Computed values

a Si dangling bond (backed by three Si) near the interface of SiO2 on Si(001) under 1.5% biaxial compression (0.9 Å into the Si from interface 2) was studied in r2SCAN (remark: one site in one model; the same calculation in HSE06 failed its lab check), where its thermodynamic charge-state transition energy (0/-1) from the top of the silicon valence band equals 0.54 eV. Within RPBE//rev-vdW-DF2, SiCl2F2_ad → SiClF2_ad + Cl_ad on TiSi2(021) (C49 phase, Si termination, axes b > c > a) (remark: not checked against measurements) is found to have a ΔE_rxn (species adsorbed separately) of -0.63 eV. Within ωB97M-V without VV10//ωB97X-D3(BJ), gaseous ZrCp2Me (name: bis(cyclopentadienyl)(methyl)zirconium) is found to have a magnitude of the dipole moment of 1.74 D. Within r²SCAN-D4//ωB97X-D3(BJ), ion-pair production in the gas phase (e + SiCl2(OH2) → SiCl(OH2)⁺ + Cl⁻ + e) (remark: not checked against measurements) is found to have a thermochemical onset at 0 K of 7.24 eV.